Calculated properties

crystal & space group & system & method & remark & result \\
\hline
monoclinic O₂Zr & #14 & Cl incorporated on the O sublattice paired with C incorporated on the O sublattice, charge -1, on the O site with 4 Zr at 2.15 to 2.27 Å and the O site with 3 Zr at 2.05 to 2.16 Å & r²SCAN & such values missed their lab check & defect-induced change in the 1s binding energy of one oxygen atom 3.3 Å from the center of the defect (initial-state model, relative to the perfect crystal) -0.10 eV; defect-induced change in the 1s binding energy of one oxygen atom 3.9 Å from the center of the defect (initial-state model, relative to the perfect crystal) -0.24 eV; defect-induced change in the 1s binding energy of one oxygen atom 4.0 Å from the center of the defect (initial-state model, relative to the perfect crystal) -0.09 eV; defect-induced change in the 1s binding energy of one oxygen atom 5.2 Å from the center of the defect (initial-state model, relative to the perfect crystal) -0.40 eV \\
GaInO₄Zn & #10 & Mg incorporated on the Zn sublattice paired with Al incorporated on the Ga sublattice, Ga and Zn ordered in rows, charge 0 & r²SCAN & such values missed their lab check & defect-induced change in the 1s binding energy of one oxygen atom 3.3 Å from the center of the defect (initial-state model, relative to the perfect crystal) -0.23 eV; defect-induced change in the 1s binding energy of one oxygen atom 3.5 Å from the center of the defect (initial-state model, relative to the perfect crystal) -0.23 eV \\
β-Ga₂O₃ & #12 & Mo incorporated on the Ga sublattice, charge +3, on the Ga site with 4 O at 1.84 to 1.87 Å & r²SCAN & such values missed their lab check & initial-state O 1s core-level binding energy shift relative to the pristine crystal, averaged over 2 atoms at 3.4 Å from the defect center (higher value of 2 inequivalent site types at that distance) 1.02 eV \\
baddeleyite-type HfO₂ & - & Sn incorporated on the Hf sublattice paired with F incorporated on the O sublattice, charge +1, on the O site with 3 Hf at 2.04 to 2.14 Å & r²SCAN & such values missed their lab check & initial-state O 1s core-level shift (CLS) in binding energy vs. pristine bulk, mean over 2 atoms 2.0 Å from the defect centre 0.51 eV; defect-induced change in the 1s binding energy of one oxygen atom 2.1 Å from the center of the defect (initial-state model, relative to the perfect crystal) 0.39 eV; defect-induced change in the 1s binding energy of one oxygen atom 2.4 Å from the center of the defect (initial-state model, relative to the perfect crystal) 0.36 eV; initial-state ΔE_B(O 1s), defective minus perfect crystal, for a single atom 3.1 Å from the defect centre (lower signed value of 2 site types there) 0.14 eV; initial-state chemical shift of the oxygen 1s binding energy, referenced to the perfect lattice, for the atom with the higher value of 2 distinct kinds lying 3.1 Å from the centre of the defect 0.24 eV; initial-state ΔE_B(O 1s), defective minus perfect crystal, for a single atom 3.2 Å from the defect centre (lower signed value of 2 site types there) 0.21 eV \\
low quartz (O₂Si) & - & O vacancy defect paired with Sn incorporated on the Si sublattice, charge +2 & r²SCAN & such values missed their lab check; an unsure alignment & defect-induced change in the 1s binding energy of one oxygen atom 4.9 Å from the center of the defect (initial-state model, relative to the perfect crystal) 2.61 eV; defect-induced change in the 1s binding energy of one oxygen atom 5.2 Å from the center of the defect (initial-state model, relative to the perfect crystal) 1.58 eV; initial-state ΔE_B(Si 2p), defective minus perfect crystal, for a single atom 5.8 Å from the defect centre (lower signed value of 2 site types there) 2.08 eV; initial-state chemical shift of the silicon 2p binding energy, referenced to the perfect lattice, for the atom with the higher value of 2 distinct kinds lying 5.8 Å from the centre of the defect 2.21 eV; defect-induced change in the 2p binding energy of one silicon atom 5.9 Å from the center of the defect (initial-state model, relative to the perfect crystal) 1.84 eV; defect-induced change in the 1s binding energy of one oxygen atom 7.2 Å from the center of the defect (initial-state model, relative to the perfect crystal) 1.81 eV \\
HfZrO4 & Pc & C on O's site next to Mg on Hf's site, polar orthorhombic phase, Hf and Zr in alternate (001) planes, charge +2, on the O site with 2 Hf at 2.04 to 2.13 Å and 1 Zr at 2.17 Å & r²SCAN & such values missed their lab check & defect-induced change in the 1s binding energy of one oxygen atom 1.4 Å from the center of the defect (initial-state model, relative to the perfect crystal) 2.52 eV; defect-induced change in the 1s binding energy of one oxygen atom 1.6 Å from the center of the defect (initial-state model, relative to the perfect crystal) 2.26 eV; defect-induced change in the 1s binding energy of one oxygen atom 2.3 Å from the center of the defect (initial-state model, relative to the perfect crystal) 0.08 eV; defect-induced change in the 1s binding energy of one oxygen atom 2.6 Å from the center of the defect (initial-state model, relative to the perfect crystal) 0.04 eV; defect-induced change in the 1s binding energy of one oxygen atom 3.1 Å from the center of the defect (initial-state model, relative to the perfect crystal) 0.29 eV; initial-state ΔE_B(O 1s) w.r.t. perfect crystal (one atom at r = 3.2 Å from defect center, 4th highest value of 4 site types at this r) -0.17 eV \\
α-Al2O3 & R-3c & C on O's site next to Ge on Al's site, charge -1 & r²SCAN & such values missed their lab check & initial-state ΔE_B(O 1s), defective minus perfect crystal, for a single atom 2.3 Å from the defect centre (lower signed value of 2 site types there) -0.71 eV; initial-state chemical shift of the oxygen 1s binding energy, referenced to the perfect lattice, for the atom with the higher value of 2 distinct kinds lying 2.3 Å from the centre of the defect 0.12 eV; initial-state ΔE_B(O 1s), defective minus perfect crystal, for a single atom 2.4 Å from the defect centre (lower signed value of 2 site types there) -0.49 eV; initial-state chemical shift of the oxygen 1s binding energy, referenced to the perfect lattice, for the atom with the higher value of 2 distinct kinds lying 2.4 Å from the centre of the defect 0.11 eV; defect-induced change in the 1s binding energy of one oxygen atom 2.8 Å from the center of the defect (initial-state model, relative to the perfect crystal) -0.91 eV; defect-induced change in the 1s binding energy of one oxygen atom 2.9 Å from the center of the defect (initial-state model, relative to the perfect crystal) 0.07 eV \\
bixbyite In₂O₃ & - & Se incorporated on the O sublattice, charge +2 & r²SCAN & such values missed their lab check & initial-state O 1s core-level shift (CLS) in binding energy vs. pristine bulk, mean over 2 atoms 3.4 Å from the defect centre 0.76 eV; defect-induced change in the 1s binding energy of one oxygen atom 3.5 Å from the center of the defect (initial-state model, relative to the perfect crystal) 0.97 eV; defect-induced change in the 1s binding energy of one oxygen atom 3.9 Å from the center of the defect (initial-state model, relative to the perfect crystal) 1.16 eV \\
sinoite (N₂OSi₂) & - & H in an interstitial position paired with a N vacancy defect, charge -2 & r²SCAN & such values missed their lab check & defect-induced change in the 1s binding energy of one oxygen atom 2.4 Å from the center of the defect (initial-state model, relative to the perfect crystal) -2.35 eV; defect-induced change in the 1s binding energy of one nitrogen atom 2.5 Å from the center of the defect (initial-state model, relative to the perfect crystal) -2.16 eV; defect-induced change in the 1s binding energy of one nitrogen atom 2.6 Å from the center of the defect (initial-state model, relative to the perfect crystal) -1.22 eV; defect-induced change in the 1s binding energy of one nitrogen atom 2.7 Å from the center of the defect (initial-state model, relative to the perfect crystal) -1.74 eV; defect-induced change in the 1s binding energy of one nitrogen atom 3.0 Å from the center of the defect (initial-state model, relative to the perfect crystal) -1.87 eV; defect-induced change in the 1s binding energy of one oxygen atom 3.1 Å from the center of the defect (initial-state model, relative to the perfect crystal) -1.42 eV \\
wurtzite ZnO & P63mc & Na on Zn's site next to a vacancy of O, charge -1 & r²SCAN & such values missed their lab check & initial-state O 1s core-level binding energy shift relative to the pristine crystal, averaged over 2 atoms at 2.7 Å from the defect center (lower value of 2 inequivalent site types at that distance) -1.21 eV; initial-state chemical shift of the oxygen 1s binding energy, referenced to the perfect lattice, for the atom with the higher value of 2 distinct kinds lying 2.7 Å from the centre of the defect -1.11 eV; defect-induced change in the 1s binding energy of one oxygen atom 2.9 Å from the center of the defect (initial-state model, relative to the perfect crystal) -0.33 eV; initial-state O 1s core-level shift (CLS) in binding energy vs. pristine bulk, mean over 4 atoms 3.3 Å from the defect centre -0.34 eV; initial-state O 1s core-level shift (CLS) in binding energy vs. pristine bulk, mean over 2 atoms 3.8 Å from the defect centre -0.35 eV \\
rutile O₂Ti & #136 & F incorporated on the O sublattice paired with F incorporated on the O sublattice, charge +2 & r²SCAN & such values missed their lab check & initial-state O 1s core-level shift (CLS) in binding energy vs. pristine bulk, mean over 2 atoms 2.2 Å from the defect centre 0.01 eV; initial-state O 1s core-level shift (CLS) in binding energy vs. pristine bulk, mean over 2 atoms 3.3 Å from the defect centre -0.06 eV; initial-state O 1s core-level shift (CLS) in binding energy vs. pristine bulk, mean over 4 atoms 3.6 Å from the defect centre -0.01 eV; initial-state O 1s core-level shift (CLS) in binding energy vs. pristine bulk, mean over 2 atoms 4.0 Å from the defect centre 0.18 eV; initial-state O 1s core-level shift (CLS) in binding energy vs. pristine bulk, mean over 4 atoms 4.5 Å from the defect centre 0.20 eV \\